According to r2SCAN+rVV10, Bi₂ZnCa in I4/mmm, #139 has a colour CIELAB (L*) of 74, a colour CIELAB (a*) of 1, a colour CIELAB (b*) of -14 and a colour CIELAB (C*) of 14.
According to DFT (r2SCAN), Np₃YBa₄O₁₂ in C2/m, #12 has an effective density of valence states at 300 K of 7.1e+20 per cm³, a distance to the next valence band of its spin of 0.00 eV and a distance to the valence top of the other spin of 0.01 eV.
According to DFT (r2SCAN), Ni2PdPt9 in P4/mmm has a magnetisation of 0.27 T.
At the DFT (r2SCAN) level, Ga₂CuIr₃Mg₃ in P6̄2m, #189 shows a states at the Fermi level per eV per atom of its element (Ir 5d) of 0.39, a states at the Fermi level per eV per atom of its element (Cu 3d) of 0.036, a states at the Fermi level per eV per atom of its element (Ga 4s) of 0.030 and a states at the Fermi level per eV per atom of its element (Ga 4p) of 0.19.
At the r2SCAN+U level, UMgRbBr₆ in P3̄1c, #163 shows an electron density of states mass of 7.1 m_e, an effective density of conduction states at 300 K of 4.7e+20 per cm³, a distance to the next conduction band of its spin of 0.00 eV, a distance to the conduction bottom of the other spin of 0.25 eV, a hole density of states mass of 35 m_e and an effective density of valence states at 300 K of 5.3e+21 per cm³.
At the DFT (r2SCAN) level, PdRb₂FrF₅ in P4/mbm, #127 shows an energy above hull of 0.0 meV/atom, a density of 5.32 g/cm³ and a formation energy with spin-orbit coupling of -2.491 eV/atom.
According to DFT (r2SCAN), YCaLiS₃ in C2/m, #12 has a quadrupole coupling size (Ca) of 1.36 MHz, a highest NQR line (Ca) of 0.280 MHz, a field gradient Vzz (Y) of 0.41 ×10²¹ V/m² and a field gradient's asymmetry (Y) of 0.47.
At the r2SCAN+rVV10 level, C₃₂H₄₀N₂O₄ in P1, #1 shows a calculated band gap of 3.15 eV.
According to r2SCAN+rVV10, Sr3GaP3 in Pnma has an electron mass (along b) of 0.16 m_e, an electron mass (along a) of 0.96 m_e and an electron mass (along c) of 1.9 m_e.
According to DFT (r2SCAN), Zr₃GaN₂ in P6₃/mmc, #194 has a states at the Fermi level per eV per atom of its element (Ga 4s) of 0.010, a states at the Fermi level per eV per atom of its element (Ga 4p) of 0.12, a states at the Fermi level per eV per atom of its element (Zr 4d) of 0.77 and a states at the Fermi level per eV per atom of its element (N 2p) of 0.10.
At the DFT (r2SCAN) level, Mg2GaAl in P4/mmm shows a nearest neighbours (Mg–Al) of 2.97 Å and a nearest neighbours (Mg–Ga) of 2.97 Å.
At the DFT (r2SCAN) level, Li2PbHfF8 in I-4 shows a r2SCAN gap without the coupling of 6.28 eV.
According to DFT (r2SCAN), hcp cobalt has a mean Bader basin volume (Co) of 10.6 Å³.
According to DFT (r2SCAN), Pd₃BaP₂ in C2/m, #12 has a reflectance (450 nm) of 35 %, a reflectance (550 nm) of 47 %, a reflectance (633 nm) of 54 % and a reflectance (650 nm) of 54 %.
According to DFT (r2SCAN), InRh₅La₂B₂ in P4/mbm, #127 has a mean interband ε2 from 800 to 2500 nm of 22.
According to DFT (r2SCAN), SrY(BO3)2 in R-3 has a unscreened plasma energy of free electrons of 1.00 eV, a least unscreened plasma energy over polarisations of 0.57 eV, a lowest plasmon of 0.61 eV, a width of clear window above plasmon of 0.18 eV, a sunlight absorbed by an opaque piece of 89 % and a daylight through a 10 nm film of 95 %.